First-principles data

r²SCAN run on Al5CuPtCo (#99), (110) facet, 6.0 Å slab finished: density of states within about 0.2 eV of the Fermi energy = 0.379 states/eV per atom, spin polarisation in the vicinity of the Fermi level = -9.13 %, max. atomic spin moment ms = 1.339 μ_B
r2SCAN+rVV10 run on CoSn4 (P4/nbm), (100) surface, 6.2 Å film finished: density of states within about 0.2 eV of the Fermi energy = 0.242 states/eV per atom, spin polarisation in the vicinity of the Fermi level = 8.08 %, max. atomic spin moment ms = 1.047 μ_B
PBEsol run on Ni2ScSb (#194) finished: density of states within about 0.2 eV of the Fermi energy = 0.656 states/eV per atom, isotropic shear modulus μ (Hill approximation) = 66.02 GPa, modulus of elasticity (Hill average) = 171.1 GPa, elastic constant C11 = 250.9 GPa, elastic constant C12 = 123.0 GPa, elastic constant C13 = 84.93 GPa
TM run on La2Sr (#164) finished: density of states within about 0.2 eV of the Fermi energy = 1.510 states/eV per atom, ⟨vF⟩ = 2.242 10⁵ m/s
optPBE-vdW run on La6Ag5Al (Cmmm), (100) surface, 7.9 Å film finished: density of states within about 0.2 eV of the Fermi energy = 1.215 states/eV per atom
vdW-DF run on SrPdAgAs2 (P4/nmm), (100) surface, 8.8 Å film finished: density of states within about 0.2 eV of the Fermi energy = 0.365 states/eV per atom
WC run on LaCo4B4 (P42/n), (001) surface, 5.6 Å film finished: density of states within about 0.2 eV of the Fermi energy = 0.760 states/eV per atom
HSE12 run on AgPd8Fe2 (#12), (100) facet, 13.2 Å slab (remark: doubtful: the cells may be in different spin or electronic states, so their differences needn't come from the stated change) finished: density of states within about 0.2 eV of the Fermi energy = 0.288 states/eV per atom, spin polarisation in the vicinity of the Fermi level = -31.55 %